Simulation summary

compound & system & method & remark & result \\
\hline
the reaction EtCpH* → (EtCp)* + H* on Al-terminated NiAl(100) & EtCpH: 1-ethylcyclopentadiene & rev-vdW-DF2 & not checked against measurements & reaction energy for separately adsorbed reactants and products -0.22 eV \\
the reaction CH3OH* → CH3O* + H* on Ru(0001) precovered with 2.9 CH2CHCH2 per nm² & 1.02 nm² cell & rev-vdW-DF2 & not checked against measurements & reaction energy for separately adsorbed reactants and products -0.75 eV \\
hydrogenated amorphous silicon carbide (a-SiC:H, 42 at.% H, Si$_{40}$C$_{44}$H$_{60}$ cell) & reaction Si-H + H2S → Si-SH + H2 of one molecule with one Si-H bond, attacked Si[1H, 1C, 2Si] on a typical 1.48 Å bond, leaving H[1Si] & r2SCAN+rVV10 & this method missed its lab check on reaction energies; the glass is a bond-switching model & E$_{products}$ − E$_{reactants}$ (free molecule and empty glass as reactants, byproduct removed to the gas phase) 0.36 eV \\
borophosphosilicate glass with a 3:2:14 molar ratio of boron to phosphorus to silicon (model composition Si$_{28}$B$_6$P$_4$O$_{75}$) & reaction Si-O + CH3OH → Si-OCH3 + H-O of one molecule with one Si-O bond, one representative site, d(Si–O) = 1.6 Å, ∠Si–O–Si = 138°, attacked Si bound to 4 O, leaving O to 2 Si & r2SCAN+rVV10 & this method missed its lab check on reaction energies; the glass is a bond-switching model & reaction energy ΔE referenced to the isolated molecule and the bare glass, negative if favorable 0.40 eV \\
bond cleavage in N$_2$O* yielding NO* and N* on the (111) facet of Ir after preadsorption of 1.9 C5H4Et per nm² & simulation cell of 1.61 nm² in the surface plane & RPBE//rev-vdW-DF2 & not checked against measurements; the layer rearranges into a lower form than its reference & reaction energy for separately adsorbed reactants and products -0.82 eV \\
bare Cu(111) & reaction C5H5* → C5H4* + H* (ligand's decomposition on a metal; following CpH → C5H5* + H), 0.88 nm² cell & r2SCAN+rVV10 & not checked against measurements & reaction energy (ΔE$_{rxn}$) 1.08 eV \\
hydroxylated bixbyite In2O3(111), with 3.4 bridging OH per nm² & reaction O-H* + O-GaEt2* → (O)2GaEt* + C2H6 (later ligand exchange; following O-H* + GaEt3 → O-GaEt2* + C2H6; the grafted Ga is bonded to one O and one OH of the surface), 1.78 nm² cell & HSE06-D3(BJ)//r2SCAN+rVV10 & not checked against measurements & reaction energy to the separated products 0.91 eV; reaction energy to the separated products at the best site found 0.60 eV; reaction energy with products still adsorbed 0.56 eV; E$_{des}$ (product) 0.35 eV \\
OH-covered m-HfO$_2$(001) with 7.6 nm⁻² bridge-bonded OH & etch step *Hf + *OH + HF(g) + NH3(g) → *Hf-F + H2O(g) + NH3(g) (HF turning OH into H2O, with NH3 as the proton's relay), lateral cell area of 1.06 nm² & r2SCAN+rVV10 & not checked against measurements; the product is barely a minimum & ΔE from separated reactants to adsorbed products, prior to desorption -1.68 eV \\
amorphous SiO2 of low density & reaction Si-O + HCl → Si-Cl + H-O of one molecule with one Si-O bond, mean over 3 typical bonds & r2SCAN+rVV10 & this method missed its lab check on reaction energies; the glass is a bond-switching model & reaction energy ΔE referenced to the isolated molecule and the bare glass, negative if favorable 0.94 eV \\
(100) surface of Si$_{0.5}$Ge$_{0.5}$ in the 2×1 reconstruction with one F at each end of every dimer & etch step H(g) → H (on the site's neighbour Si), with the surface's Ge-Si parted (the first reaction of H• near the Si-Si back bond of (*GeF)(*Si)2SiF), near the site: one Si that starts bonded to Si at 2.35, Ge at 2.40, Ge at 2.40 and Ge at 2.40 Å, 1.22 nm² cell & HSE06-D3(BJ)//r2SCAN+rVV10 with a ωB97M-V cluster correction & not checked against measurements; one random arrangement of the alloy & reaction energy ΔE$_r$ (product relative to isolated reactants) -1.18 eV \\
amorphous LaAlO3 & reaction Al-O + HF → Al-F + H-O of one molecule with one Al-O bond, at one 1.77 Å bond picked as typical, with the attacked Al bonded to 4 O, and the leaving O to 1 Al and 3 La at angles of 98°, 101° and 139° to the bond & r2SCAN+rVV10 & this method missed its lab check on reaction energies; a learned potential made the glass; other bonds change too; the search is unsure in glasses with a metal; the molecule falls apart with no barrier; the attacked bond doesn't fully break; includes a lasting rearrangement of the glass & reaction energy ΔE referenced to the isolated molecule and the bare glass, negative if favorable -0.28 eV \\
the reaction TaH(NH2)Cp2* → Ta(NH2)Cp2* + H* on N-terminated ε-TaN(10-11) & - & r2SCAN+rVV10//rev-vdW-DF2 & this method puts whole depositions too far uphill; an adsorbate's ring lies on the surface, and has nearly left its metal & reaction energy for separately adsorbed reactants and products -0.51 eV \\
PF$_3$* → PF$_2$* + F* on Pt(111) & - & RPBE//rev-vdW-DF2 & not checked against measurements & reaction energy for separately adsorbed reactants and products 1.07 eV \\
dissociation of adsorbed N$_2$H$_4$ into 2 adsorbed NH$_2$ on Rh(111) at a F precoverage of 11.9 nm⁻² & simulation cell of 1.01 nm² in the surface plane & RPBE//rev-vdW-DF2 & not checked against measurements; the layer rearranges into a higher form than its reference, and a lower one may exist & reaction energy for separately adsorbed reactants and products 1.05 eV \\
clean InP(110) surface & etch step *PH2 + *PH → *P + PH3(g) (PH3 forming from PH2 and a neighbouring PH; once the site has reacted with 3 HCl), lateral cell area of 1.47 nm² & ωB97M-V//r2SCAN+rVV10 & not checked against measurements; the initial surface may have a lower form; the reference surface relaxed to a lower form & reaction energy to the separated products 1.33 eV; ΔE$_{rxn}$ (to adsorbed products) 0.12 eV \\
(111) surface of silicon with every outermost atom terminated by a single hydrogen atom & etch step (*Si)2SiI2 + HI(g) → (*Si)SiI3 + *SiH (HI breaking the Si-Si back bond; once the site has reacted with 1 HI), periodic slab with a lateral area of 1.15 nm² & rev-vdW-DF2//r2SCAN+rVV10 & not checked against measurements; other bonds change too & reaction energy ΔE$_r$ (product relative to isolated reactants) 1.12 eV \\
HfSi(210) surface reaction SiClCH3* → SiCH3* + Cl* (Si-terminated slab, cell edges b < c < a) & - & r2SCAN+rVV10//rev-vdW-DF2 & not checked against measurements & reaction energy for separately adsorbed reactants and products 0.12 eV \\
reaction Si2H6* → 2 SiH3* on Si-terminated IrSi(011) (axes b < a < c) precovered with 2.5 CH2CHCH2 per nm² & simulation cell of 1.57 nm² in the surface plane & RPBE//rev-vdW-DF2 & not checked against measurements; it may split as it lands & reaction energy for separately adsorbed reactants and products -1.90 eV \\
CH$_2$CC(a) → CHCC(a) + H(a) on HfN(100)-Hf/N & - & r2SCAN+rVV10//rev-vdW-DF2 & not checked against measurements & reaction energy for separately adsorbed reactants and products 0.14 eV \\
Hf$_2$Si$_2$O$_5$N$_2$ with an amorphous structure & reaction Hf-O + HBr → Hf-Br + H-O of one molecule with one Hf-O bond, lowest of all such bonds tested & r2SCAN+rVV10 & this method missed its lab check on reaction energies; a learned potential made the glass; the search is unsure in glasses with a metal; the attacked bond doesn't fully break & reaction energy ΔE referenced to the isolated molecule and the bare glass, negative if favorable -1.28 eV \\
the reaction SiH3CH3* → CH3* + SiH3* on Si-terminated C54-TiSi2(111) precovered with 4.4 CH3CH(CH3)O per nm² & 1.36 nm² cell & RPBE//rev-vdW-DF2 & not checked against measurements; the surface itself rearranges; the layer rearranges into a lower form than its reference; an adsorbed state may be short-lived; the layer rearranges into a higher form than its reference, and a lower one may exist; the layer has a lower arrangement that the search missed; the search may have missed a lower arrangement of the layer & reaction energy for separately adsorbed reactants and products 2.39 eV \\
the reaction Ni(CH3CH(CH2)NC(CH3)NCH(CH3)CH3)(iPr-amd)* → Ni(iPr-amd)* + CH3CH(CH2)NC(CH3)NCH(CH3)CH3* on Ni/Si-terminated NiSi(010) (axes b < a < c) & iPr-amd: N,N'-diisopropylacetamidinate & rev-vdW-DF2 & this method puts whole depositions too far uphill; the surface itself rearranges & reaction energy for separately adsorbed reactants and products -1.76 eV \\
reaction AlH(CH3)2* → Al(CH3)2* + H* on Al-terminated γ-TiAl(110) precovered with 17.5 F per nm² & simulation cell of 1.37 nm² in the surface plane & optB88-vdW//rev-vdW-DF2 & this method puts whole depositions too far uphill; the surface itself rearranges; an adsorbed state may be short-lived; it may split as it lands; the layer has a lower arrangement that the search missed; the search may have missed a lower arrangement of the layer; may include a further rebuilding of the surface & reaction energy for separately adsorbed reactants and products -0.76 eV \\
amorphous WO3 & reaction W-O + HCl → W-Cl + H-O of one molecule with one W-O bond, lowest found in a search over such bonds & PBE0-D3(BJ) on r2SCAN+rVV10 geometries & the same calculation in r2SCAN+rVV10 missed its lab check on reaction energies; a learned potential made the glass; its cells are open ones, with large voids; the search is unsure in glasses with a metal & reaction energy ΔE referenced to the isolated molecule and the bare glass, negative if favorable -0.96 eV \\